Computed values

## orthorhombic Y2TeSe2 in Immm, temperature: 600, carriers: holes, doping: 19
r²SCAN results
p-type power factor anisotropy at 600 K (AMSET, best-axis peak over worst-axis value at the same doping): 4.8
peak p-type ZT at 600 K with an assumed lattice thermal conductivity: 0.27
hole deformation potential: 2.1 eV
high-frequency dielectric constant ε∞ used in the AMSET calculation: 6.7
static dielectric constant used in AMSET: 14.4
effective polar phonon energy: 26 meV